Computed values

crystal, symmetry, theory, computed band gap [eV]
Y4BiIn3(AsO4)8, I-42m, DD-RSH-CAM with spin-orbit coupling, 5.44
Ca12RuV7O32, P1, hybrid DFT (HSE06), 2.33